First-principles data

1. monoclinic YMnZn11 (space group C2/m, #12): r2SCAN meta-GGA free-carrier plasma frequency 3.57 eV, square root of the mean-square Fermi velocity 5.83 ×10⁵ m/s, ρλ 24.7 ×10⁻¹⁶ Ω m², minimum plasma energy ħω_p 3.11 eV, ωp,max 4.17 eV, ρλ product along the best axis 19.8 ×10⁻¹⁶ Ω m²
2. Ti4NbAl (space group Cmcm): r2SCAN meta-GGA free-carrier plasma frequency 1.29 eV, square root of the mean-square Fermi velocity 1.69 ×10⁵ m/s, ρλ 53.3 ×10⁻¹⁶ Ω m², minimum plasma energy ħω_p 1.02 eV, ωp,max 1.44 eV, ρλ product along the best axis 44.3 ×10⁻¹⁶ Ω m²
3. cubic HfZrNiRh (space group F-43m, #216): r2SCAN meta-GGA free-carrier plasma frequency 5.61 eV, square root of the mean-square Fermi velocity 4.86 ×10⁵ m/s, ρλ 7.75 ×10⁻¹⁶ Ω m²
4. BaIrGa (space group P4/nmm): r2SCAN+rVV10 free-carrier plasma frequency 0.59 eV, square root of the mean-square Fermi velocity 2.21 ×10⁵ m/s, ρλ 352 ×10⁻¹⁶ Ω m², minimum plasma energy ħω_p 0.41 eV, ωp,max 0.66 eV, ρλ product along the best axis 293 ×10⁻¹⁶ Ω m²